First-principles data

r2SCAN gives LaMn2Pt3 in P6/mmm a formation energy of -0.85 eV per atom.
r2SCAN+U gives BaNiO2 in P3121 a formation energy of -1.98 eV per atom.